DFT results

tetragonal BCu3Se4 (I-42m) / r2SCAN meta-GGA / ΔE for the lowest-energy site swap of two unlike atoms: 0.61 eV
tetragonal AsIn2Se (P4/mmm) / r²SCAN+rVV10 / ΔE for the lowest-energy site swap of two unlike atoms: 1.96 eV